clean amorphous InGaZnO4, C atom (bonded to 2 H and C, and to Ga of the surface) of intact adsorbed C2H4, 0.86 nm⁻² coverage / r2SCAN on r2SCAN+rVV10 geometries (remark: one small patch, and a learned potential made the glass; a bond of the surface opens) / ground-state Bader charge of C: -0.31 e / atoms-in-molecules (AIM) charge on C with the core vacancy present and its charge counted: -1.18 e / core-hole-induced increase in the adsorbate's Bader electron count (overestimates CT): 0.48
H-covered Ru(0001) (θ = 1 ML, fcc sites), C atom (bonded to 2 H and 2 C; one of 2 alike) of intact adsorbed BuNH2, 0.99 nm⁻² coverage / r2SCAN on r2SCAN+rVV10 geometries (remark: the hole is probably overscreened in this small cell) / atoms-in-molecules (AIM) charge on C with the core vacancy present and its charge counted: -1.07 e / core-hole-induced increase in the adsorbate's Bader electron count (overestimates CT): 0.28
4H-SiC (P63mc), As on Si's site next to a vacancy of C, 4H polytype, charge -1, on the C site with 4 Si at 1.89 Å and the Si site with 4 C at 1.89 to 1.90 Å / r²SCAN (remark: the vacancy's electrons may be shared out unevenly) / mean Bader charge on 2 C atoms at 3.3 Å from the defect centre: -2.75 e / C Bader charge (one atom, 3.8 Å from the defect center): -2.72 e / Si Bader charge (one atom, 3.9 Å from the defect center): 2.74 e / mean Bader charge on 2 C atoms at 3.9 Å from the defect centre: -2.75 e
clean RuAl(110), C atom (bonded to H, 2 C and Mg; one of 4 alike) of intact adsorbed MgCp2, 1.00 nm⁻² coverage / r2SCAN on r2SCAN+rVV10 geometries (remark: partly dissociated, with a bond stretched by over 18%; at best metastable, as a reacted form is lower) / ground-state Bader charge of C: -0.22 e / atoms-in-molecules (AIM) charge on C with the core vacancy present and its charge counted: -1.32 e / core-hole-induced increase in the adsorbate's Bader electron count (overestimates CT): 0.72
surface-hydroxylated m-ZrO2(-111) (4.5 OH_br/nm²), C atom (in C9H24N3Zr; bonded to 3 H and C; one of 3 alike) of the adsorbed product of the step O-H* + Zr(NEtMe)4 → O-Zr(NEtMe)3* + HNEtMe, 0.75 nm⁻² coverage / r2SCAN on r2SCAN+rVV10 geometries (remark: the product may have lower forms) / ground-state Bader charge of C: -0.02 e / atoms-in-molecules (AIM) charge on C with the core vacancy present and its charge counted: -1.12 e / core-hole-induced increase in the adsorbate's Bader electron count (overestimates CT): 0.13 / difference between the highest and lowest initial-state C 1s shifts of like atoms: 0.35 eV
(0001)-oriented β-Si3N4 with surface concentrations of 6.0 × 10¹⁴ NH2/cm² and 6.0 × 10¹⁴ NH/cm², C atom (in C4H12NSi; bonded to N and 3 C) of the adsorbed product of the step N-H* + SiH2(NHtBu)2 → N-SiH2(NHtBu)* + tBuNH2, 0.67 nm⁻² coverage / r2SCAN on r2SCAN+rVV10 geometries (remark: the product may have lower forms) / ground-state Bader charge of C: 0.42 e / atoms-in-molecules (AIM) charge on C with the core vacancy present and its charge counted: -0.71 e / core-hole-induced increase in the adsorbate's Bader electron count (overestimates CT): 0.10
amorphous HfO2 with 6.7 OH per nm², C atom (bonded to H, N and C; one of 2 alike) of intact adsorbed pyridine, coverage 0.84 per nm² / r2SCAN on r2SCAN+rVV10 geometries (remark: one small patch, and a learned potential made the glass) / ground-state Bader charge of C: 0.53 e / atoms-in-molecules (AIM) charge on C with the core vacancy present and its charge counted: -0.71 e / core-hole-induced increase in the adsorbate's Bader electron count (overestimates CT): 0.15 / difference between the highest and lowest initial-state C 1s shifts of like atoms: 0.10 eV
hydroxylated MgO(111), with 13.1 bridging OH per nm², C atom (in C2F3O2; bonded to 3 F and C) of the adsorbed product of the step OH* + CF3COOH → O2CCF3* + H2O, coverage 1.09 per nm² / r2SCAN on r2SCAN+rVV10 geometries (remark: the product may have lower forms) / ground-state Bader charge of C: 1.81 e
Ir(111), with a quarter layer of O in fcc hollows (2×2), C atom (bonded to 2 H, C and Al; one of 3 alike) of intact adsorbed AlEt3, coverage 0.98 per nm² / r2SCAN on r2SCAN+rVV10 geometries (remark: at best metastable, as a reacted form is lower) / ground-state Bader charge of C: -0.59 e / atoms-in-molecules (AIM) charge on C with the core vacancy present and its charge counted: -1.31 e / core-hole-induced increase in the adsorbate's Bader electron count (overestimates CT): 0.47
(0001)-oriented α-Al2O3 with its surface hydroxylated to 15.3 bridging OH per nm², C atom (in C4H10AlO; bonded to H, O and 2 C) of the adsorbed product of the step O-H* + AlMe2(OiPr) → O-AlMe(OiPr)* + CH4, 0.73 nm⁻² coverage / r2SCAN on r2SCAN+rVV10 geometries (remark: the product may have lower forms) / ground-state Bader charge of C: 0.60 e / atoms-in-molecules (AIM) charge on C with the core vacancy present and its charge counted: -0.51 e / core-hole-induced increase in the adsorbate's Bader electron count (overestimates CT): 0.09
AlNi3 (Pm-3m), C bound to the Al vacancy, C coordinated by 6 Ni / r²SCAN (remark: run without spin, though r2SCAN would give the crystal moments) / q_Bader(C): -0.85 e / QTAIM atomic basin volume of C: 7.1 Å³
ZrHfO4 (Pc), carbon substitutional on oxygen paired with an oxygen vacancy defect, polar orthorhombic phase, Hf and Zr in alternate (001) planes, charge -2, on the O site with 2 Hf at 2.13 to 2.25 Å and 2 Zr at 2.13 to 2.26 Å and the O site with 2 Hf at 2.12 to 2.24 Å and 2 Zr at 2.15 to 2.26 Å, atom: C with 2 Zr at 2.09 to 2.10 Å, 2 Hf at 2.12 to 2.19 Å and 2 O at 2.65 to 2.70 Å, part of the defect / r²SCAN / ground-state Bader charge of C: -1.82 e
amorphous SiO2 with 4.1 Si-CH3 per nm², C atom (in a molecule with no bond to the surface; bonded to H and 2 C; one of 5 alike) of intact adsorbed SiPh(OMe)3, coverage 0.69 per nm² / r2SCAN on r2SCAN+rVV10 geometries (remark: one small patch, and a learned potential made the glass) / ground-state Bader charge of C: -0.11 e / atoms-in-molecules (AIM) charge on C with the core vacancy present and its charge counted: -1.24 e / core-hole-induced increase in the adsorbate's Bader electron count (overestimates CT): 0.06 / difference between the highest and lowest initial-state C 1s shifts of like atoms: 0.23 eV
pristine Mo(110), C atom (in C10H14CuO4; bonded to 3 H and C, and to Mo of the surface) of the adsorbed product of the step Cu(acac)2 → Cu(acac)* + acac*, 0.89 nm⁻² coverage / r2SCAN on r2SCAN+rVV10 geometries (remark: the product may have lower forms) / ground-state Bader charge of C: -0.11 e / atoms-in-molecules (AIM) charge on C with the core vacancy present and its charge counted: -1.12 e / core-hole-induced increase in the adsorbate's Bader electron count (overestimates CT): 0.73
bare Cu(111), C atom (in C8H8O2Ru; bonded to 2 H and 2 C; one of 2 alike) of reacted tricarbonyl(1,3-cyclohexadiene)ruthenium (split into C8H8O2Ru (on Cu) and CO (on Cu)), coverage 1.14 per nm² / r2SCAN on r2SCAN+rVV10 geometries (remark: other products may be lower; the hole is probably overscreened in this small cell; a charge-transfer final state, so the main line may lie higher) / atoms-in-molecules (AIM) charge on C with the core vacancy present and its charge counted: -1.07 e / core-hole-induced increase in the adsorbate's Bader electron count (overestimates CT): 0.77
bare Si(100) in the p(2×2) buckled-dimer reconstruction, C atom (in C4F6, which has no bond to the surface; bonded to F and 2 C; one of 2 alike) of reacted octafluorocyclobutane (split into C4F6 (with no bond to the surface) and 2 × F (on Si)), 0.85 nm⁻² coverage / r2SCAN on r2SCAN+rVV10 geometries (remark: other products may be lower; less sure, as electrons probably drifted into a level that the hole pulls down) / atoms-in-molecules (AIM) charge on C with the core vacancy present and its charge counted: -0.32 e / core-hole-induced increase in the adsorbate's Bader electron count (overestimates CT): 0.11
pristine W(110), C atom (bonded to 2 H and 2 C) of intact adsorbed (2,4-dimethylpentadienyl)(ethylcyclopentadienyl)ruthenium, 0.88 nm⁻² coverage / r2SCAN on r2SCAN+rVV10 geometries (remark: partly dissociated, with a bond stretched by over 18%) / ground-state Bader charge of C: 0.12 e / atoms-in-molecules (AIM) charge on C with the core vacancy present and its charge counted: -1.08 e / core-hole-induced increase in the adsorbate's Bader electron count (overestimates CT): 0.67
gaseous bis(hexafluoroacetylacetonato)palladium (Pd(hfac)2), C atom (bonded to 3 F and C; one of 4 alike), one molecule in free space / r2SCAN on r2SCAN+rVV10 geometries / ground-state Bader charge of C: 1.90 e / atoms-in-molecules (AIM) charge on C with the core vacancy present and its charge counted: 0.90 e
(0001)-oriented wurtzite-phase ZnO, surface-hydroxylated to 5.6 bridging OH groups/nm², C atom (in C2H5S; bonded to 3 H and C) of the adsorbed product of the step OH* + EtSH → SEt* + H2O, 0.92 nm⁻² coverage / r2SCAN on r2SCAN+rVV10 geometries (remark: the slab has an unscreened polarization field; the product may have lower forms) / ground-state Bader charge of C: 0.08 e / atoms-in-molecules (AIM) charge on C with the core vacancy present and its charge counted: -1.10 e / core-hole-induced increase in the adsorbate's Bader electron count (overestimates CT): 0.18
clean TiN(100), C atom (bonded to 3 H and C) of intact adsorbed BuNH2, 0.86 nm⁻² coverage / r2SCAN on r2SCAN+rVV10 geometries / ground-state Bader charge of C: 0.04 e
clean C54-TiSi2(001), C atom (bonded to H and 2 C, and to Si of the surface) of intact adsorbed pyrrole, 0.64 nm⁻² coverage / r2SCAN on r2SCAN+rVV10 geometries (remark: the thin slab distorts; the surface is metastable, as it has a lower form) / ground-state Bader charge of C: -0.55 e / atoms-in-molecules (AIM) charge on C with the core vacancy present and its charge counted: -1.27 e / core-hole-induced increase in the adsorbate's Bader electron count (overestimates CT): 0.53
pristine Al(111), C atom (bonded to H and 2 C; one of 3 alike) of intact adsorbed pyridine, 0.91 nm⁻² coverage / r2SCAN on r2SCAN+rVV10 geometries / ground-state Bader charge of C: 0.00 e / difference between the highest and lowest initial-state C 1s shifts of like atoms: 0.29 eV
bare Ge(100) in the p(2×2) buckled-dimer reconstruction, C atom (in C2H6N; bonded to 3 H and N; one of 2 alike) of the adsorbed product of the step Hf(NMe2)4 → Hf(NMe2)3* + NMe2*, 0.78 nm⁻² coverage / r2SCAN on r2SCAN+rVV10 geometries (remark: the product may have lower forms) / ground-state Bader charge of C: 0.35 e / atoms-in-molecules (AIM) charge on C with the core vacancy present and its charge counted: -0.77 e / core-hole-induced increase in the adsorbate's Bader electron count (overestimates CT): 0.19 / difference between the highest and lowest initial-state C 1s shifts of like atoms: 0.07 eV
gaseous tetrakis(diethylamido)hafnium (Hf(NEt2)4), C atom (bonded to 3 H and C; one of 8 alike), one molecule in free space / r2SCAN on r2SCAN+rVV10 geometries / ground-state Bader charge of C: -0.03 e / atoms-in-molecules (AIM) charge on C with the core vacancy present and its charge counted: -1.13 e / difference between the highest and lowest initial-state C 1s shifts of like atoms: 0.13 eV